Calculated properties

TiRe(110)/TiTc(110) interface
functional: r2SCAN+rVV10
work of separation: 6.30 J/m²
shortest distance across: 2.61 Å
contact potential: 0.167 eV